Q: What does r²SCAN give for an O atom (neighbours Ga at 1.85 Å (which has 5 O), Zn at 2.07 Å (5 O), In at 2.12 Å (6 O); H at 2.16 Å; 2.16 Å from the defect) at interstitial H (charge 0; as H on metal; nearest metals Zn at 1.8 Å, Ga at 2.2 Å, Zn at 2.4 Å, Zn at 2.6 Å and Ga at 2.7 Å) in a-InGaZnO$_{4}$ model prepared by cooling at 3 K/ps (remark: a learned potential made the glass; this form is never the stable one in HSE06)?
A: The Fermi contact coupling A$_{iso}$ of ¹⁷O is -36.8 MHz, the smallest-magnitude ¹⁷O A-tensor principal component is -9.9 MHz, the principal ¹⁷O HFCC (middle in magnitude) is -10.6 MHz and the principal ¹⁷O hyperfine coupling constant of largest magnitude is -89.8 MHz.